Task: estimate the DFT (r2SCAN) result for lacunar spinel V₄GeSe₈.
Answer: mean density of states in a window of roughly ±0.4 eV centred on EF 0.423 states/eV per atom, spin polarization around the Fermi energy -31.91 % and largest local spin magnetic moment μ_spin 1.135 μ_B

Task: estimate the hybrid DFT (HSE06) result for a Br-on-S substitution (Br_S) in tetragonal NiRh₂S₄ (space group #141) (1 in 16).
Answer: mean density of states in a window of roughly ±0.4 eV centred on EF 0.430 states/eV per atom

Task: estimate the hybrid DFT (HSE06) result for a Pd-on-Ni substitution (Pd_Ni) in Cu3Au-type Ni₃In (1 in 24) (remark: doubtful: the cells may be in different spin or electronic states, so their differences needn't come from the stated change).
Answer: mean density of states in a window of roughly ±0.4 eV centred on EF 0.325 states/eV per atom, spin polarization around the Fermi energy -20.39 %, total spin magnetic moment of the cell 11.93 μ_B and largest local spin magnetic moment μ_spin 0.781 μ_B

Q: What does hybrid DFT (HSE06) give for a Li-on-Ag substitution (Li_Ag) (next to 3 In and 6 Sr) in trigonal SrAgIn (space group #157) (1 in 9)?
A: The mean density of states in a window of roughly ±0.4 eV centred on EF is 0.503 states/eV per atom.